Simulation summary

At the r²SCAN level, Pt2In3 (space group P-3m1, trigonal) shows a DOS near EF (about ±0.2 eV) of 0.207 states/eV per atom.
At the r²SCAN+D3(BJ)-ATM+SOC level, Ir2PdZn4 (space group I4/mmm, tetragonal) shows a DOS near EF (about ±0.4 eV) of 0.254 states/eV per atom.
At the AM05 level, a Sc-on-La substitution (Sc_{La}) in Rb2LaOsO6 (space group Fm-3m, cubic) (1 in 4) shows a DOS near EF (about ±0.4 eV) of 0.444 states/eV per atom.
At the GGA-PBEsol level, the (11-20) Fe2CoNi3 surface (space group P-3m1, trigonal) (3.7 Å film) shows a DOS near EF (about ±0.2 eV) of 1.272 states/eV per atom, a spin polarization near the Fermi level of -71.67 % and a largest local magnetic moment (spin contribution) of 2.915 μ_B.
According to r²SCAN, Ti4TaAl2C3 (space group R3m) has a unit-cell parameter a of 3.075 Å and a unit-cell edge length c of 48.49 Å.
According to PBEsol+D3(BJ), a neutral O vacancy (site 2 of 2) in BaBiO3 (space group R3) (30-atom cell, from the pure elements) (remark: doubtful: it includes the strain energy of another functional's geometry) has a ΔEf of 1.5 eV.
At the GGA-PBEsol level, a Bi-on-Ru substitution (Bi_{Ru}) in LaRuSbO6 (space group P312, trigonal) (1 in 6) shows a total spin magnetic moment of the cell of 11 μ_B and a largest local magnetic moment (spin contribution) of 1.374 μ_B.
According to r²SCAN+rVV10, a neutral Ti vacancy in orthorhombic TiNiSi (space group Pnma) (24-atom cell) has a DOS near EF (about ±0.4 eV) of 0.627 states/eV per atom.
At the BEEF-vdW level, a Ru-on-Rh substitution (Ru_{Rh}) (next to 8 Ti) in Ti3MoRh2 (space group P-3m1, trigonal) (1 in 12) shows a DOS near EF (about ±0.4 eV) of 0.530 states/eV per atom.
According to vdW-DF3-opt1, Hf2Zr6ON (space group Fm-3m, cubic) has a DOS near EF (about ±0.4 eV) of 0.817 states/eV per atom and a mixing enthalpy with respect to Pm-3m HfZr3O and Pm-3m HfZr3N of -10.67 meV/atom.
According to DFT-LDA, the (11-20) AlNbCN surface (space group P3m1, trigonal) (9.7 Å film) has a DOS near EF (about ±0.2 eV) of 0.381 states/eV per atom.
According to DFT-LDA, Sc2AsPO6 (space group R3m) has an incompressibility of 99 GPa.